First-principles data

crystal, theory, result
"substitutional Sb on Si site 1 of plane 4, with 4 Si nearest neighbors, in sample 1 of an amorphous Pt0.50Si0.50 contact to Si", "a tunnelling model on r2SCAN (VASP, relaxed)", log base 10 of the area-specific contact resistance in Ω cm² -9.48
a (10-13) grain boundary in Ru with C in hole 1 and C in hole 3, r2SCAN, E_seg per defect -0.831 eV; GB energy -0.401 J/m2; excess volume V_ex 0.538 angstrom; specific resistance 0.6631 fΩ m²
"a Σ3(112) grain boundary in Mo with its roomy atom taken out and its tight atom taken out, in a 4-fold cell", "r2SCAN (CP2K, on a learned potential's structure, transmission mesh ang: 180)", specific resistance 0.8812 fΩ m²
"B_Si point defect in layer 1 of Si0.5Ge0.5/a-Ti0.62(Si,Ge)0.38 interface sample 1 (site 3, coordination environment: 2 Ti, 1 Ge, 2 Si)", "r2SCAN (VASP, relaxed)", impurity segregation energy from the bulk -0.748 eV; change in n-type Schottky barrier height 0.104 eV; excess volume introduced by the dopant -12.5 Å^3